Simulation summary

With PBEsol, we obtain for orthorhombic AgCu2AsO4 (No. 31) a formation energy of -0.66 eV/atom.

Calculations on tetragonal MgLi2SbS4 (No. 121) with vdW-DF3-opt1 yield a formation energy of -0.99 eV/atom.

With SevenNet-0+D3(BJ) (machine-learned potential), we obtain for orthorhombic CaMgSn2O6 (No. 44) a formation energy of -2.24 eV/atom.

With HSE06, we obtain for hexagonal ZnAg6Al (No. 187) (remark: doubtful: it includes the strain energy of another functional's geometry) a formation energy of -0.04 eV/atom.

Calculations on monoclinic KRb3Li2Bi2 (No. 6) with r²SCAN yield a formation energy of -0.55 eV/atom.

With LDA, we obtain for rhombohedral Mg2Pb3S5 (No. 166) a formation energy of -0.93 eV/atom.

With r2SCAN-L, we obtain for tetragonal Sr2Ca2P2S (No. 139) a formation energy of -1.35 eV/atom.

With PET-OMAD-S (machine-learned potential), we obtain for Cu4SnSb (R-3m) a formation energy of 0.12 eV/atom.